Simulation summary

Within HSE06 hybrid DFT, MgHfZrZn (space group P4mm) (remark: doubtful: it includes the strain energy of another functional's geometry) is found to have an energy of formation of -0.09 eV per atom.
tetragonal SrSiAs2 (space group I-42d) was studied in HSE06 hybrid DFT, where its energy of formation equals -0.71 eV per atom.
Within SevenNet-0+D3(BJ) (machine-learned potential), monoclinic Sr2GeO4 (space group P2_1/c) is found to have an energy of formation of -2.66 eV per atom.
Within r2SCAN meta-GGA, monoclinic Co4Pt5Cu (space group Cm) is found to have an energy of formation of -0.04 eV per atom.